First-principles data

* ZrMgAs2 (R-3m): r2SCAN principal EFG component Vzz at the Mg site 0.17 ×10²¹ V/m², asymmetry parameter of the electric field gradient at Mg 0.00, Mg NQCC (absolute value) 0.826 MHz, position of the highest-frequency peak in the magnesium NQR spectrum 0.248 MHz, principal EFG component Vzz at the Zr site -1.48 ×10²¹ V/m², asymmetry parameter of the electric field gradient at Zr 0.00
* Bi2GdO4Br (P4/mmm): r2SCAN principal EFG component Vzz at the Gd site -6.37 ×10²¹ V/m², asymmetry parameter of the electric field gradient at Gd 0.00, Gd NQCC (absolute value) 195 MHz, position of the highest-frequency peak in the gadolinium NQR spectrum 97.7 MHz, principal EFG component Vzz at the Bi site -21.6 ×10²¹ V/m², asymmetry parameter of the electric field gradient at Bi 0.00
* Sc5MgSe8 (F-43m): r²SCAN+rVV10 principal EFG component Vzz at the Mg site 0.00 ×10²¹ V/m²
* PtRhBaGe2 (I-4m2): r2SCAN principal EFG component Vzz at the Ge site 1.96 ×10²¹ V/m², asymmetry parameter of the electric field gradient at Ge 0.23, Ge NQCC (absolute value) 9.28 MHz, position of the highest-frequency peak in the germanium NQR spectrum 1.54 MHz
* Li6OCl4 (R-3c): r2SCAN principal EFG component Vzz at the Li site -0.31 ×10²¹ V/m², asymmetry parameter of the electric field gradient at Li 0.22, Li NQCC (absolute value) 0.303 MHz, position of the highest-frequency peak in the lithium NQR spectrum 0.153 MHz, principal EFG component Vzz at the O site -1.90 ×10²¹ V/m², asymmetry parameter of the electric field gradient at O 0.00
* Zn2Ir7Y3 (R-3m): r2SCAN principal EFG component Vzz at the Zn site -8.44 ×10²¹ V/m², asymmetry parameter of the electric field gradient at Zn 0.00, Zn NQCC (absolute value) 24.9 MHz, position of the highest-frequency peak in the zinc NQR spectrum 7.47 MHz
* In2Ir4EuGe4 (I-42m): r2SCAN principal EFG component Vzz at the Eu site 4.92 ×10²¹ V/m², asymmetry parameter of the electric field gradient at Eu 0.00, Eu NQCC (absolute value) 107 MHz, position of the highest-frequency peak in the europium NQR spectrum 32.2 MHz, principal EFG component Vzz at the In site -22.6 ×10²¹ V/m², asymmetry parameter of the electric field gradient at In 0.64
* C22H32CuF2N4O6 (P-1): r²SCAN+rVV10 principal EFG component Vzz at the Cu site -9.09 ×10²¹ V/m², asymmetry parameter of the electric field gradient at Cu 0.14, Cu NQCC (absolute value) 48.3 MHz, position of the highest-frequency peak in the copper NQR spectrum 24.3 MHz, principal EFG component Vzz at the F site 27.1 ×10²¹ V/m², asymmetry parameter of the electric field gradient at F 0.18
* C14H8Br2F2O2 (P21/c): r²SCAN+rVV10 principal EFG component Vzz at the O site 17.7 ×10²¹ V/m², asymmetry parameter of the electric field gradient at O 0.76, O NQCC (absolute value) 11.0 MHz, position of the highest-frequency peak in the oxygen NQR spectrum 3.02 MHz, principal EFG component Vzz at the Br site 73.7 ×10²¹ V/m², asymmetry parameter of the electric field gradient at Br 0.05
* BaAuZnGa2 (I-4m2): r2SCAN principal EFG component Vzz at the Ba site 0.39 ×10²¹ V/m², asymmetry parameter of the electric field gradient at Ba 0.00, Ba NQCC (absolute value) 2.20 MHz, position of the highest-frequency peak in the barium NQR spectrum 1.10 MHz, principal EFG component Vzz at the Zn site -0.99 ×10²¹ V/m², asymmetry parameter of the electric field gradient at Zn 0.00
* PdIrLaSi2 (I-4m2): r2SCAN principal EFG component Vzz at the La site -3.96 ×10²¹ V/m², asymmetry parameter of the electric field gradient at La 0.00, La NQCC (absolute value) 19.7 MHz, position of the highest-frequency peak in the lanthanum NQR spectrum 4.23 MHz, principal EFG component Vzz at the Pd site 1.77 ×10²¹ V/m², asymmetry parameter of the electric field gradient at Pd 0.00
* Bi2P4O13 (C2/c): r2SCAN principal EFG component Vzz at the Bi site -22.5 ×10²¹ V/m², asymmetry parameter of the electric field gradient at Bi 0.41, Bi NQCC (absolute value) 229 MHz, position of the highest-frequency peak in the bismuth NQR spectrum 37.7 MHz